Computed values

Task: estimate the r²SCAN+D3(BJ)-ATM result for Ag3NbS2TeSe (Cm, #8) (+2% biaxial strain in the (001) plane).
Answer: mean high-frequency relative permittivity 5.246 and n_avg (long-wavelength limit, mean over directions) 2.291

Q: What does DFT (PBEsol) give for Cs5CuO2Te (P4/mmm) (at 1.5 GPa) (remark: doubtful)?
A: The mean high-frequency relative permittivity is 4.020 and the n_avg (long-wavelength limit, mean over directions) is 2.005.

Q: What does r2SCAN meta-GGA give for K2TiTeO6 (Fm-3m, #225) (on the lattice of K2HfTeO6)?
A: The mean high-frequency relative permittivity is 5.302, the n_avg (long-wavelength limit, mean over directions) is 2.303 and the signed birefringence (nε − nω) is 0.000.

Task: estimate the r²SCAN+D3(BJ) result for SbP3S2Se4 (Cm, #8) (remark: doubtful).
Answer: mean high-frequency relative permittivity 14.81 and n_avg (long-wavelength limit, mean over directions) 3.848

Task: estimate the AM05 result for BaSrZr2O6 (I-42m, #121).
Answer: mean high-frequency relative permittivity 4.792, n_avg (long-wavelength limit, mean over directions) 2.189 and signed birefringence (nε − nω) 0.027

Task: estimate the r²SCAN+D3(BJ)-ATM result for Mg2ZnCd2S2Te3 (Cm, #8).
Answer: mean high-frequency relative permittivity 5.902 and n_avg (long-wavelength limit, mean over directions) 2.429

Task: estimate the DFT (PBEsol) result for Na2LiVS2Se2 (P2, #3).
Answer: mean high-frequency relative permittivity 2.822 and n_avg (long-wavelength limit, mean over directions) 1.680

Task: estimate the DFT (PBEsol) result for Zn6S2TeSe3 (P1, #1) (+0.75% uniaxial strain along [001]) (remark: doubtful).
Answer: mean high-frequency relative permittivity 7.338 and n_avg (long-wavelength limit, mean over directions) 2.709